Simulation summary

rev-vdW-DF2 run on Mg2ZrBr6 in P3m1, species: ZrBr4, start: crystal (remark: the crystal is unstable) finished: energy to give off solid ZrBr4 = 0.59 eV per formula unit of ZrBr₄